DFT results

Hf3SiO8 in I-42m
functional: r2SCAN+rVV10
theoretical density: 9.13 g/cm3
ΔE vs. competing phases: 49 meV/atom
E_coh: 7.61 eV/atom

Ba7Nb2O12 in P2/c, (100) face
functional: r²SCAN
surface formation energy: 0.6 J/m^2

LuAl3Te6 in P-31c, (11-21) face
functional: r2SCAN+rVV10
surface formation energy: 0.4 J/m^2

Yb6Cu22Zn in R3m
functional: r²SCAN
computed band gap: 0.0 eV

KBa3SiS3 in Pban
functional: r²SCAN
theoretical density: 3.66 g/cm3
ΔE vs. competing phases: 33 meV/atom
E_coh: 4.39 eV/atom

Ti4Ni3Pd9 in Amm2
functional: r²SCAN
average volume per atom: 14 A^3/atom

La8Bi7IO32 in P1
functional: r²SCAN
theoretical density: 7.46 g/cm3
ΔE vs. competing phases: 48 meV/atom
E_coh: 5.01 eV/atom

RhBO3 in R-3c
functional: B3LYP
average volume per atom: 9 A^3/atom